DFT-r2SCAN run on interstitial Sn in amorphous WSi₂, initially placed in the largest voids and relaxed, averaged over sites (remark: a learned potential made the glass) finished: Bader charge of Sn (at the easiest hop's saddle) = 0.30 e, Bader volume of Sn (at the easiest hop's saddle) = 18.7 Å³, magnetic moment of Sn (at the easiest hop's saddle) = 0 μB, distance from Sn to its nearest atom (at the easiest hop's saddle) = 2.60 Å
DFT-r2SCAN run on alpha-tin(II) oxide, potassium substitutional on tin paired with hydrogen in an interstitial position, net charge 0 e finished: Bader charge of Sn (one atom 4.8 Å from the defect's centre) = 1.31 e, Bader charge of Sn (one atom 5.3 Å from the defect's centre) = 1.31 e, Bader charge of O (one atom 5.6 Å from the defect's centre) = -1.31 e